DFT results

r2SCAN+rVV10 run on Mn2SeTe in P3m1, fixed Cd2SeTe cell finished: max. atomic spin moment m_s = 4.663 μ_B
DFT-PBEsol run on Li2BaCrO4 in I-42m, spins 90° spiral finished: max. atomic spin moment m_s = 1.433 μ_B, total energy with respect to the solution started from parallel spins = -0.396 meV per Cr atom
DFT-PBEsol run on CoIrTi4 in P4/mmm, strained +1.2% in shear between [100] and [001] (remark: doubtful) finished: max. atomic spin moment m_s = 0.301 μ_B
DD-PBE0 run on Ca2MnS3 in P-3m1 (remark: not the ground state) finished: max. atomic spin moment m_s = 4.462 μ_B
DFT (r2SCAN) run on Al2CoPt2 in Imm2, fixed CoAg2Al2 cell finished: max. atomic spin moment m_s = 1.669 μ_B
r2SCAN+rVV10 run on MnTe in R-3m finished: max. atomic spin moment m_s = 4.308 μ_B [measured: MnTe (NiAs type, P63/mmc): ordered moment = 5 μB (for Mn)]
hybrid DFT (HSE06) run on CoLiSiZr in P4/nmm finished: max. atomic spin moment m_s = 1.480 μ_B
DFT-PBEsol run on F8InLi2Ni in Cmmm, pressurized to 6 GPa finished: max. atomic spin moment m_s = 0.788 μ_B